First-principles data

Task: estimate the r2SCAN+D3(BJ) result for TiSnS3Se (Cm, no. 8).
Answer: calculated E_g 0.00 eV

Q: What does r2SCAN+D4 give for a neutral Zn vacancy (site 2 of 4) in Hg2Zn2SeTe3 (Pm, no. 6) (32-atom cell, from the pure elements)?
A: The defect formation enthalpy ΔH_f is 2.16 eV.

Task: estimate the PET-OMat-S (machine-learned potential) result for ordered Sr0.5Ca2.5Zn2(110) (P4/mmm, no. 123) (10.4 Å film).
Answer: surface energy γ 0.46 J m-2

Task: estimate the HSE result for Fe substituting for Si (site 5 of 5) in CaSi2O5 (P-1) (1 in 8).
Answer: unit-cell parameter a 6.614 Å, unit-cell parameter b 7.252 Å, unit cell dimension c 7.625 Å, ⟨d⟩ from the doped site to its 4 NNs 1.773 Å and volume change per atom 2.196 %

Q: What does LDA give for substitutional Zr on the Nb site (site 6 of 6) in Nb14PtSn (Cmmm, no. 65) (7.14% Zr)?
A: The DOS within ~0.4 eV of E_F is 1.074 states/eV per atom.

Task: estimate the HSE result for a sheet of WMoS2Te2 (Pm) (2 layers).
Answer: calculated E_g 1.18 eV

Q: What does HSE give for substitutional Sn on the Sb site (site 5 of 5) in ordered GaAs0.375Sb0.625 (P1, no. 1) (1 in 10)?
A: The DOS within ~0.4 eV of E_F is 0.101 states/eV per atom.

Task: estimate the PBEsol+D3(BJ) result for substitutional Li on the Ga site (site 1 of 2) in hexagonal Ga2S3 (1 in 12) (remark: doubtful: it includes the strain energy of another functional's geometry).
Answer: substitution energy E_sub 0.18 eV

Task: estimate the r²SCAN result for neutral C at an interstitial site in BaAu3Si (I4mm, no. 107) (25-atom cell).
Answer: max. displacement of host atoms 0.357 Å

Q: What does r2SCAN-L give for MgNiGa (P-62m)?
A: The DOS within ~0.4 eV of E_F is 0.495 states/eV per atom.

Task: estimate the r2SCAN+rVV10 result for NiAg2Cu4(100) (I4mm, no. 107) (4.1 Å film).
Answer: maximum spin magnetic moment on a single atom 0.894 Bohr magnetons

Task: estimate the MACE-MPA-0 (machine-learned potential) result for Re substituting for Zr in ZrO2 (P42/nmc) (1 in 16).
Answer: substitution energy E_sub 7.45 eV

Q: What does GGA-PBEsol give for substitutional As on the O site (site 1 of 4) in monazite-type LaVO4 (1 in 16)?
A: The substitution energy E_sub is 6.26 eV.

Task: estimate the HSE result for a neutral Ti vacancy in HfWTi2O8 (C222, no. 21) (36-atom cell, from the pure elements) (remark: doubtful: it includes the strain energy of another functional's geometry).
Answer: defect formation enthalpy ΔH_f 2.91 eV

Task: estimate the MACE-MPA-0 (machine-learned potential) result for the (100) surface of ScPdCu (Cmcm) (6.4 Å film).
Answer: surface energy γ 1.30 J m-2

Task: estimate the r²SCAN result for Ti4InGeC2(11-20) (P-6m2, no. 187) (7.7 Å film).
Answer: mean nearest-neighbor separation 2.234 Å, geometric slab thickness excluding atomic radii 6.152 Å and shortest nearest-neighbor distance 1.983 Å

Task: estimate the HSE result for CsRbAuP (Ama2, no. 40).
Answer: calculated largest eigenvalue gap in the neighborhood of the Fermi level 1.525 eV and calculated energy gap between occupied and unoccupied states 1.525 eV

Task: estimate the GGA-PBEsol result for Ti3CN2(100) (P4/nmm, no. 129) (7.5 Å film).
Answer: workfunction 3.38 eV

Task: estimate the r²SCAN result for substitutional P on the O site in α-TeO2 (P41212, no. 92) (3.12% P).
Answer: unit-cell parameter a 4.902 Å, unit cell dimension c 7.774 Å, ⟨d⟩ from the doped site to its 2 NNs 2.508 Å and volume change per atom 3.294 %

Q: What does r²SCAN give for InGa5As4Sb2 (P3m1, no. 156)?
A: The unit-cell parameter a is 4.174 Å and the unit cell dimension c is 20.48 Å.

Q: What does GGA-PBEsol give for substitutional Zr on the Sb site in famatinite Cu3SbS4 (1 in 4)?
A: The DOS within ~0.4 eV of E_F is 0.391 states/eV per atom.

Q: What does r²SCAN give for InGaWO6(100) (P-421m, no. 113) (9.4 Å film)?
A: The electron affinity χ is 5.63 eV.

Task: estimate the SevenNet-l3i5 (machine-learned potential) result for PdIr2Si2 (C2/m, no. 12).
Answer: V/N 15.1 Å3/atom

Task: estimate the GGA-PBEsol result for MnCo3(11-20) (P-6m2, no. 187) (7.3 Å film) (remark: doubtful).
Answer: magnetic moment per atom 1.39 μB/atom

Q: What does LDA give for a neutral Ge interstitial in Si3CGe2 (P3m1, no. 156) (24-atom cell) (remark: doubtful: the cells may differ in a second way, such as a distortion that only some of them made, so their differences needn't come from the stated change)?
A: The DOS within ~0.4 eV of E_F is 0.255 states/eV per atom.

Q: What does EAM (force field) give for Fe3Ni4Pd (Cmmm, no. 65)?
A: The speed of sound (shear waves, polycrystal) is 2.339 km s⁻¹ and the θ_D^el is 344.3 K.

Q: What does PBEsol+DMFT give for a neutral Al vacancy (14-fold site) in MnCo2Al3 (P4/mmm, no. 123) (24-atom cell)?
A: The largest lasting magnetic moment of any d shell in the paramagnetic regime is 2.454 Bohr magnetons and the maximum instantaneous local moment of a d shell is 2.892 Bohr magnetons.

Task: estimate the r2SCAN-L result for substitutional Ag on the Se site (site 2 of 3) in HfSe3 (P21/m, no. 11) (1 in 24) (remark: doubtful: it includes the strain energy of another functional's geometry).
Answer: substitution energy E_sub 0.56 eV

Task: estimate the vdW-DF3-opt1 result for substitutional W on the Mo site in ordered Ta0.5Nb0.5Mo (P4/mmm, no. 123) (6.25% W).
Answer: DOS within ~0.4 eV of E_F 0.680 states/eV per atom

Q: What does r2SCAN+D3(BJ) give for a neutral W vacancy in WVS3Se (Imm2, no. 44) (24-atom cell, from the pure elements)?
A: The defect formation enthalpy ΔH_f is 6.19 eV.

Task: estimate the r²SCAN result for SrCaNb2O6 (I-42m, no. 121).
Answer: DOS within ~0.4 eV of E_F 0.287 states/eV per atom

Q: What does PET-OMAD-S (machine-learned potential) give for tetragonal AgTaO3(101) (8.0 Å film)?
A: The surface energy γ is 0.83 J m-2.